| Formula | Case | Theory | Remark | Result |
|---|---|---|---|---|
| O vacancy with added N near the amorphous SiO₂/amorphous InGaZnO₄ interface (model 2) | 2.3 Å into the a-InGaZnO₄ from interface 1 | DFT-r2SCAN | one site in one model; one charge is only metastable; the glass itself may hold the carrier; a nearby site is lower; a lower state of another sort isn't counted; includes a wider rearrangement of the stack; an unsure charge correction; the same calculation in HSE06 missed its lab check | defect level (+4/+3) above E_V of a-InGaZnO₄ 1.55 eV |
| O_i near the a-Al₂O₃/a-InGaZnO₄ interface | within amorphous Al₂O₃, 0.9 Å off interface 2, attached to 2 O in charge state q = +2, to 3 Al in charge state q = -2 | DFT-HSE06 | one site in one model; a metastable level; not converged with the cell's size; this method missed its lab check | defect level (0/-1) above E_V of a-InGaZnO₄ 2.59 eV; energy from the 0/-1 transition level up to the amorphous InGaZnO₄ CBM 0.03 eV; defect level (0/-1) above E_V of a-Al₂O₃ 2.43 eV; energy from the 0/-1 transition level up to the amorphous Al₂O₃ CBM 3.01 eV |